{"compound": "Ga6Al2NP7", "space_group": "R3m", "system": "Te substituting for P (site 3 of 7), on 1 of 21 sublattice sites", "method": "DFT-LDA", "remark": "doubtful: it includes the strain energy of another functional's geometry", "substitutional energy [eV]": 1.19}
{"compound": "ZrNi4Ga", "space_group": "F-43m", "system": "Cd substituting for Ga, on 1 of 4 sublattice sites", "method": "MS0", "substitutional energy [eV]": 0.65}
{"compound": "SrZn2O3", "space_group": "Immm", "system": "Hg substituting for Zn, 1 in 18", "method": "GGA-PBEsol", "substitutional energy [eV]": 3.02}
{"compound": "wolframite-type gallium orthotantalate", "system": "Pd substituting for Ta, on 1 of 4 sublattice sites", "method": "PET-OMat-S (machine-learned potential)", "substitutional energy [eV]": 10.02}
{"compound": "Hf3Ni2Si4", "space_group": "C2/m", "system": "Al substituting for Si (3-fold site), on 1 of 12 sublattice sites", "method": "HSE06 hybrid DFT", "substitutional energy [eV]": 0.55}
{"compound": "InGa3N2As2", "space_group": "Pm", "system": "Se substituting for As (next to 3 Ga and 1 In), 1 in 8", "method": "r2SCAN+SOC", "remark": "doubtful: it includes the strain energy of another functional's geometry", "substitutional energy [eV]": -0.53}
{"compound": "Ca2SbAt", "space_group": "R-3m", "system": "S substituting for At, on 1 of 7 sublattice sites", "method": "PET-MAD-S 1.6 (machine-learned potential)", "substitutional energy [eV]": -0.07}
{"compound": "Sr2LaRh4Sb3", "space_group": "C222", "system": "Co substituting for Rh (site 1 of 3), 1 in 12", "method": "MACE-MPA-0 (machine-learned potential)", "substitutional energy [eV]": 1.08}
{"compound": "Heusler MgNi2In", "system": "Pb substituting for Mg, on 1 of 8 sublattice sites", "method": "DFT-LDA", "remark": "doubtful: it includes the strain energy of another functional's geometry", "substitutional energy [eV]": 1.62}
{"compound": "ordered Sn0.5Ge0.5O2", "space_group": "Cmmm", "system": "Fe substituting for Ge, on 1 of 8 sublattice sites", "method": "HSE06 hybrid DFT", "remark": "doubtful: it includes the strain energy of another functional's geometry", "substitutional energy [eV]": 1.94}
{"compound": "ordered Zr0.5Ti0.5Te2", "space_group": "P2/m", "system": "In substituting for Ti, on 1 of 4 sublattice sites", "method": "r2SCAN+rVV10", "remark": "doubtful: it includes the strain energy of another functional's geometry", "substitutional energy [eV]": 2.11}
{"compound": "Ti6O7", "space_group": "C2/m", "system": "Se substituting for O (site 3 of 4), on 1 of 14 sublattice sites", "method": "r2SCAN+D3(BJ)-ATM", "substitutional energy [eV]": 5.10}
{"compound": "K2AgSb", "space_group": "Cmcm", "system": "Cd substituting for Ag, on 1 of 8 sublattice sites", "method": "r2SCAN meta-GGA", "remark": "doubtful", "substitutional energy [eV]": 0.67}
{"compound": "Ta4WTe10", "space_group": "Cm", "system": "Bi substituting for Te (site 5 of 10), on 1 of 30 sublattice sites", "method": "optB88-vdW", "remark": "doubtful: it includes the strain energy of another functional's geometry", "substitutional energy [eV]": 1.56}
{"compound": "CoCuAl2", "space_group": "Fm-3m", "system": "Li substituting for Cu, on 1 of 8 sublattice sites", "method": "BEEF-vdW", "substitutional energy [eV]": -0.02}
{"compound": "B4N3P", "space_group": "Amm2", "system": "C substituting for P, on 1 of 8 sublattice sites", "method": "AM05", "remark": "doubtful: it includes the strain energy of another functional's geometry", "substitutional energy [eV]": -2.94}
{"compound": "A15 V3Pd", "space_group": "Pm-3n", "system": "Co substituting for vanadium, on 1 of 24 sublattice sites", "method": "r2SCAN+rVV10", "substitutional energy [eV]": 0.51}
{"compound": "hexagonal tungsten silicide", "system": "Pd substituting for Si, on 1 of 18 sublattice sites", "method": "GGA-PBEsol", "substitutional energy [eV]": 0.34}
{"compound": "MnFe3Co3Pt", "space_group": "P4mm", "system": "Ni substituting for Mn, on 1 of 4 sublattice sites", "method": "r2SCAN meta-GGA", "remark": "not the ground state; doubtful: it includes the strain energy of another functional's geometry", "substitutional energy [eV]": 0.21}
{"compound": "Y5Si3", "space_group": "P63/mcm", "system": "Cr substituting for Y (15-fold site), on 1 of 20 sublattice sites", "method": "r2SCAN meta-GGA", "remark": "doubtful: it includes the strain energy of another functional's geometry", "substitutional energy [eV]": 2.02}
{"compound": "niobium disulphide (NbS2)", "system": "As substituting for S in a sheet, on 1 of 24 sublattice sites", "method": "HSE06 hybrid DFT", "remark": "doubtful: it includes the strain energy of another functional's geometry", "substitutional energy [eV]": 0.58}
{"compound": "TiSn3S8", "space_group": "P-3m1", "system": "N substituting for S (site 3 of 4), on 1 of 24 sublattice sites", "method": "HSE06+D3(BJ)", "remark": "doubtful: it includes the strain energy of another functional's geometry", "substitutional energy [eV]": 3.04}
{"compound": "Zr2ZnGa3", "space_group": "R-3m", "system": "Hf substituting for Zr, 1 in 8", "method": "HSE06 hybrid DFT", "substitutional energy [eV]": 0.39}
{"compound": "Ga8P7As", "space_group": "Fmm2", "system": "Si substituting for Ga (site 4 of 4), 1 in 24", "method": "HSE06 hybrid DFT", "remark": "doubtful", "substitutional energy [eV]": 1.96}
{"compound": "MoMnFeAl", "space_group": "P4mm", "system": "Ti substituting for Mn, on 1 of 8 sublattice sites", "method": "DFT-LDA", "remark": "doubtful: it includes the strain energy of another functional's geometry", "substitutional energy [eV]": 0.84}
{"compound": "LiNbO3-type MgTiO3", "space_group": "R3c", "system": "W substituting for Mg, 1 in 8", "method": "HSE06 hybrid DFT", "substitutional energy [eV]": 5.12}
{"compound": "NbTi2Si2C5", "space_group": "P3m1", "system": "N substituting for C (next to 3 Si and 1 Ti), on 1 of 15 sublattice sites", "method": "HSE06 hybrid DFT", "substitutional energy [eV]": -1.10}
{"compound": "HfTiS3Se", "space_group": "Cm", "system": "Te substituting for S (site 6 of 6), on 1 of 18 sublattice sites", "method": "rev-vdW-DF2", "remark": "doubtful: it includes the strain energy of another functional's geometry", "substitutional energy [eV]": 1.33}
{"compound": "MgY3O", "space_group": "R-3m", "system": "Pb substituting for Mg, on 1 of 7 sublattice sites", "method": "DFT-LDA", "remark": "doubtful: it includes the strain energy of another functional's geometry", "substitutional energy [eV]": -1.80}
{"compound": "YAgS2", "space_group": "P2/m", "system": "Cd substituting for Ag, 1 in 8", "method": "MACE-MPA-0 (machine-learned potential)", "substitutional energy [eV]": -0.03}
{"compound": "Rb2NbBr2I4", "space_group": "C2/m", "system": "Te substituting for I (3-fold site), on 1 of 16 sublattice sites", "method": "GGA-PBEsol", "substitutional energy [eV]": 0.90}
{"compound": "NbW3S7Se", "space_group": "Cm", "system": "Cl substituting for S (site 4 of 7), on 1 of 14 sublattice sites", "method": "r2SCAN meta-GGA", "remark": "doubtful: it includes the strain energy of another functional's geometry", "substitutional energy [eV]": -0.36}